Calculated properties

Task: estimate the rVV10 result for rhombohedral NiTe in R$\bar{3}$m.
Answer: density of states within about 0.2 eV of the Fermi level 0.598 states/eV per atom and mean Fermi velocity 5.694 10⁵ m/s

Task: estimate the DFT (LDA) result for hexagonal Hf$_2$ZnN in P6$_3$/mmc (external pressure of 6 GPa).
Answer: volume 14.4 Å³/atom

Q: What does DFT (r2SCAN) give for tetragonal Ga$_3$BP$_4$ in P$\bar{4}$m2 ((001) biaxial strain, ε = +2.25%)?
A: The computed smallest direct gap is 0.930 eV.

Task: estimate the DFT (LDA) result for triclinic MoN$_2$F$_4$ in P$\bar{1}$ (under uniaxial strain of +1.6% in the [100] direction, other dimensions fixed).
Answer: net moment 0.29 μB/atom

Task: estimate the DFT (r2SCAN) result for monoclinic Ru$_2$Co$_2$Ni in P2/m (remark: without LO-TO splitting).
Answer: top optical phonon 279 cm-1

Task: estimate the DFT (PBEsol) result for cubic SrHfIrAl in F$\bar{4}$3m.
Answer: volume 18.7 Å³/atom

Q: What does LDA (VWN) give for tetragonal Au$_6$Pd in P4/mmm?
A: The density of states within about 0.2 eV of the Fermi level is 0.310 states/eV per atom.

Task: estimate the PBEsol+D3(BJ) result for cubic BaRaCaWO$_6$ in F$\bar{4}$3m (remark: doubtful).
Answer: hole mass (harmonic mean over directions) 2.122 m_e